| formula | space group | system | functional | remark | ⁹¹Zr dipolar hyperfine term T (A∥ = a_iso + 2T) [MHz] |
|---|---|---|---|---|---|
| monoclinic ZrO2 | P21/c | Nb on Zr's site next to interstitial O, charge -2, spin 1/2, about C1 symmetry, nucleus: Zr with 8 O at 2.08 to 2.52 Å, 3.39 Å from the atom with the most spin | PBEsol on HSE06 geometries | hardly checked against measurements for such a metal; the isotropic part lacks core polarization | 0.45 |
| hafnium zirconate | Pc | Sr-Ta pair (Sr_Hf–Ta_Hf), polar orthorhombic phase, Hf and Zr in alternate (001) planes, charge 0, spin 1/2, about C1 symmetry, nucleus: Zr with 7 O at 2.01 to 2.33 Å, 2.1 Å from the atom with the most spin | PBEsol on HSE06 geometries | this charge is never the stable one; the isotropic part lacks core polarization | 0.65 |